First-principles data

| formula | symmetry | system | functional | remark | result | experimental value |
|---|---|---|---|---|---|---|
| trigonal Mg4S3Te (11-20) surface | P3m1 | film 10.4 angstroms in thickness | rSCAN | - | calculated minimum vertical band gap 2.857 eV | - |
| monoclinic Sc3YAl2N6 | C2 | Sn on the Al site (6-fold site), on 1 of 6 sublattice sites | optB88-vdW | doubtful: it includes the strain energy of another functional's geometry | ΔE_sub 3.5 eV | - |
| trigonal TaGeSi | P3_212 | - | PET-OMat-S (machine-learned potential) | - | volume per atom 16 Å^3/atom | - |
| 4H-tin(IV) sulfide | - | two-dimensional crystal, 3-layer | PBE+D3(BJ) | - | VBM depth below vacuum 6.7 eV | SnS2 (P-3m1): ionisation energy 6.54 eV |
| MnP | - | (100) film, about 8 Å thick | DFT (r2SCAN) | - | density of states N(E) averaged over approximately E_F ± 0.2 eV 0.921 states/eV per atom | - |
| L10 PtPd | - | neutral Pt-on-Pd antisite defect, biaxial ε_∥ = -0.75% on (001), 32 atoms/cell | DFT (PBE) | doubtful | density of states N(E) averaged over approximately E_F ± 0.4 eV 1.554 states/eV per atom | - |
| cubic palladium diselenide (001) surface | Pa-3 | film 6.3 angstroms in thickness | RPBE | doubtful: it includes the strain energy of another functional's geometry | surface energy per unit area 0.0 J m⁻² | - |
| RuFe2Ni | P4/mmm | - | PET-OMat-S (machine-learned potential) | without LO-TO splitting | highest optical phonon frequency at Γ 250 cm^-1 | - |
| TiNbN2 | I41/amd | (001) surface, 8.7 Å film | DFT-LDA | - | work function 3.2 eV | - |
| monoclinic TiNbSi4 (010) surface | P2_1/m | film 3.6 angstroms in thickness | r²SCAN+rVV10 | - | work function 4.4 eV | - |
| tungsten disulphide | - | Mo on the W site in a sheet, on 1 of 12 sublattice sites | DFT (PBE) | - | electron affinity χ 4.0 eV | - |
| ε-titanium(II) oxide (10-10) surface | - | film 7.1 angstroms in thickness | PBE+rVV10L+U | - | calculated band-gap energy 0.0 eV | - |